Calculated properties

Q: What does HISS give for an O vacancy near the HfO2/In-terminated InP(001) interface (3.3 Å into the amorphous HfO2 from interface 1, the upper cation-terminated (001) face of InP against HfO2, at a site bonded to 4 Hf, Fermi level at the VBM of InP, against O2 molecules) (remark: one site in one model; not checked against measurements)?
A: The E^f (q = +1) is 4.23 eV and the E^f (q = 0) is 6.44 eV.

Q: What does optB88-vdW//rev-vdW-DF2 give for Ir(cod)Cp adsorbed on Ir(111) precovered with 5.6 CO per nm² (1.61 nm² cell, cod: 1,5-cyclooctadiene) (remark: the same calculation in rev-vdW-DF2 missed its lab check on clean surfaces)?
A: The formation energy (against Ir(cod)Cp(g)) is -1.32 eV and the adsorption energy relative to that on the clean surface (positive = destabilized) is -0.03 eV.

Task: estimate the RPBE//rev-vdW-DF2 result for F-precovered Ru(0001) (11.8 F per nm²) with adsorbed SiH3SiH2 (surface cell area 1.02 nm²) (remark: the same calculation in rev-vdW-DF2 missed its lab check on clean surfaces; an adsorbed state may be short-lived).
Answer: formation energy (reference species: SiH4(g), H2(g)) -0.22 eV

Q: What does DFT-HSE06 give for F interstitial in amorphous Ga-Zn-O (Ga:Zn = 5:1) (site-averaged, EF at the CBM, relative to ½F2) (remark: a learned potential made the glass; not checked against measurements)?
A: The defect formation energy E^f[X^q] for q = -1 is -3.62 eV.

Task: estimate the DD-PBE0 result for O interstitial in amorphous In-Zn-O (In:Zn = 2:1) (at a site where it rests at charge 0 as a peroxide ion, with O bonded to In at 2.21 Å, In at 2.27 Å, In at 2.27 Å, and O bonded to In at 2.09 Å, In at 2.36 Å, In at 2.64 Å, Fermi level at the conduction band minimum, against ½O2) (remark: a learned potential made the glass; not checked against measurements, and a related check on crystals missed; one site in one model; includes a lasting rearrangement of the glass).
Answer: defect formation energy E^f[X^q] for q = -2 -1.13 eV

Task: estimate the rev-vdW-DF2 result for CH2 adsorbed on Rh(111) precovered with 11.9 F per nm² (1.01 nm² cell) (remark: this method missed its lab check on clean surfaces).
Answer: formation energy (reference species: CH4(g), H2(g)) 1.04 eV and adsorption energy relative to that on the clean surface (positive = destabilized) 0.38 eV

Q: What does DFT-HSE06 give for interstitial O atom in the vicinity of the a-HfO2/a-In3GaZn2O8 interface (4.3 Å into the amorphous In3GaZn2O8 from interface 2, bonded to 2 In + 2 Zn at charge +2, bonded to 3 In + 1 Zn at charge -2, Fermi level at the VBM of amorphous In3GaZn2O8, against O2 molecules) (remark: one site in one model; the defect moves or rebonds away from this site; not checked against measurements)?
A: The E^f (q = +1) is -0.20 eV.

Task: estimate the DFT-r2SCAN result for interstitial O atom in the vicinity of the a-Al2O3/a-InGaZn4O7 interface (depth 6.4 Å in amorphous InGaZn4O7 measured from interface 2, 3 In bonds in the 0 charge state, 3 In bonds in the -2 charge state, EF at VBM(a-InGaZn4O7), chemical potential from isolated O2) (remark: one site in one model; its depth differs with its charge; not checked against measurements).
Answer: E^f (q = -1) 1.75 eV

Task: estimate the r2SCAN+rVV10//rev-vdW-DF2 result for CH3CH(CH3)N on the (001) face of Al/Cu-terminated η2-CuAl in the b < c < a setting (remark: the same calculation in rev-vdW-DF2 missed its lab check).
Answer: formation energy E_f with respect to gaseous CH4, NH3 and H2 1.81 eV

Q: What does optB88-vdW//rev-vdW-DF2 give for cyclo[CH(SiI2)CHCHCHCH]/C54-TiSi2(131), Si/Ti termination, axes a < b < c (remark: the same calculation in rev-vdW-DF2 missed its lab check; some starts fell apart, so it may be short-lived)?
A: The formation energy (gas-phase reference states: HI, SiH4, CH4, H2) is 1.36 eV.

Q: What does HISS give for (N2)_i in a-In2O3 (at a site beside a void where it rests at charge 0 as an N2 molecule, with N bonded to no metal, and N bonded to In at 2.53 Å, In at 2.64 Å, Fermi level at the conduction band minimum, against N2 gas) (remark: a learned potential made the glass; not checked against measurements; without dispersion; one site in one model; includes a lasting rearrangement of the glass)?
A: The defect formation energy E^f[X^q] for q = 0 is 1.39 eV.

Q: What does HISS give for O_i in a-In-Ga-Zn-O (In:Ga:Zn = 2:1:1) (at a site where it rests at charge 0 as a peroxide ion, with O bonded to In at 2.18 Å, Ga at 2.19 Å, In at 2.24 Å, and O bonded to In at 2.11 Å, Fermi level at the conduction band minimum, against ½O2) (remark: a learned potential made the glass; not checked against measurements, and a related check on crystals missed; a single hole may be bound too weakly; one site in one model; a lower form of another sort isn't counted)?
A: The defect formation energy E^f[X^q] for q = -1 is 0.53 eV.

Q: What does RPBE//rev-vdW-DF2 give for CCHCH2CHCCH2CH2CO adsorbed on Pt(111) (remark: the same calculation in rev-vdW-DF2 missed its lab check)?
A: The formation energy E_f with respect to gaseous CH4, H2O and H2 is 10.21 eV.

Q: What does r2SCAN+rVV10//rev-vdW-DF2 give for AlH2 adsorbate on D0₂₃-type ZrAl3(110), Al termination (remark: the same calculation in rev-vdW-DF2 missed its lab check)?
A: The formation energy relative to Al(s) and H2(g) is -0.38 eV.

Q: What does HISS give for an O-vacancy defect close to the Al2O3 (amorphous)/ZnO(11-20) heterointerface (interface 1, 2.1 Å into a-Al2O3, site CN = 3 (Al), εF at VBM of ZnO, μ set by the O2 molecule) (remark: one site in one model; not checked against measurements)?
A: The E^f (q = 0) is 6.84 eV.

Q: What does RPBE//rev-vdW-DF2 give for atomic H adsorbed on Co/Si-terminated CoSi(100) precovered with 1.9 (EtCp) per nm² (1.56 nm² cell) (remark: the same calculation in rev-vdW-DF2 missed its lab check on clean surfaces)?
A: The ΔE_form, H2(g) reference is -0.09 eV.

Q: What does RPBE//rev-vdW-DF2 give for Al(Me-amd)Cl adsorbed on Al/Ru-terminated RuAl(110) (Me-amd: N,N'-dimethylacetamidinate) (remark: the same calculation in rev-vdW-DF2 missed its lab check)?
A: The energy of formation from Al(s), CH4(g), NH3(g), HCl(g) and H2(g) is 2.55 eV.

Q: What does r2SCAN+rVV10//rev-vdW-DF2 give for SiHI2 adsorbed on silicon-terminated Mo3Si(110) after deposition of 11.8 at./nm² of silicon (surface cell area 1.35 nm²) (remark: the same calculation in rev-vdW-DF2 missed its lab check on clean surfaces)?
A: The formation energy E_f with respect to gaseous HI, SiH4 and H2 is -2.62 eV.

Task: estimate the HISS result for H_i near the SiO2/Al0.25Ga0.75N interface, both polar faces of Al0.25Ga0.75N (1.0 Å into the amorphous SiO2 from interface 1, the metal face, (0001), of Al0.25Ga0.75N against SiO2, bonded to 1 O at charge +1, bonded to 1 Ga at charge -1, Fermi level at the VBM of Al0.25Ga0.75N, against H2 molecules) (remark: one site in one model; the H stays a proton, with its electrons on the stack's own atoms; not checked against measurements).
Answer: E^f (q = 0) 0.56 eV

Q: What does HSE06 (relaxed in HSE06) give for Cl interstitial in amorphous Ga-Zn-O (Ga:Zn = 1:5) (at a site where it rests at charge -1 as a chloride ion, with Cl bonded to Zn at 2.33 Å, Zn at 2.54 Å, Zn at 2.66 Å, Zn at 2.82 Å, Fermi level at the conduction band minimum, against ½Cl2) (remark: a learned potential made the glass; not checked against measurements; one site in one model; includes a lasting rearrangement of the glass)?
A: The defect formation energy E^f[X^q] for q = -1 is -1.19 eV.

Q: What does HISS give for interstitial H near the interface of h-BN on monolayer WSe2 (3.3 Å into the h-BN from interface 2, bonded to 1 N at charge +1, bonded to 2 B at charge -1, Fermi level at the VBM of monolayer WSe2, against H2 molecules) (remark: one site in one model; includes a wider rearrangement of the stack; not converged with the cell's size; not checked against measurements)?
A: The E^f (q = +1) is 0.41 eV, the E^f (q = 0) is 2.88 eV and the E^f (q = -1) is 3.69 eV.

Q: What does DFT-r2SCAN give for interstitial H near the interface of Si3N4 on the polar faces of GaN (2.7 Å into the amorphous Si3N4 from interface 1, the Ga face, (0001), of GaN against Si3N4, bonded to 1 N at charge +2, bonded to 1 Si at charge -1, Fermi level at the VBM of GaN, against H2 molecules) (remark: one site in one model; its depth differs with its charge; not checked against measurements)?
A: The E^f (q = -1) is 2.73 eV.

Q: What does r2SCAN+rVV10//rev-vdW-DF2 give for CH2CHCH2O adsorbed on the Ni(111) surface (remark: the same calculation in rev-vdW-DF2 missed its lab check)?
A: The formation energy E_f with respect to gaseous CH4, H2O and H2 is 2.59 eV.

Task: estimate the HISS result for an O vacancy near the interface of Al2O3/SiO2 on Si(001) (0.0 Å into the amorphous SiO2 from interface 4, the lower (001) face of Si against SiO2, at a site bonded to 2 Si, Fermi level at the VBM of Si, against O2 molecules) (remark: one site in one model; not checked against measurements).
Answer: E^f (q = 0) 4.88 eV